DFT results

HSE06 run on Ag1 B1 Se2 (space group Cc), at 4 gigapascals finished: lowest optical phonon at the zone centre (negative if imaginary) = 32.95 cm⁻¹